{"compound": "clean cobalt (0001) surface", "system": "inhibitor layer of butylphosphonic acid (bound by BuPO3H2 → PC4H10O3* + ½ H2), A = 1.47 nm², θ = 0.7 molecules nm⁻²", "method": "r2SCAN+rVV10", "mean d_P-Co at the adsorbate-surface interface [Å]": 2.69, "mean d_O-Co at the adsorbate-surface interface [Å]": 2.15, "average total Bader charge of the largest chemisorbed fragment of a molecule [e]": -0.69, "shift in the slab cell's dipole moment on inhibitor coverage, relative to the uninhibited surface (positive end towards vacuum counted as positive) [e Å]": 0.69}